First-principles data

Calculations on gaseous AlFBr (name: bromofluoroaluminium) with G0W0@ωB97X-D3(BJ)//ωB97X-D3(BJ) (remark: not checked against measurements) yield a binding energy of occupied level 7, counted from the highest, with levels of like energy grouped of 24.3 eV and a binding energy of occupied level 8, counted from the highest, with levels of like energy grouped of 36.2 eV.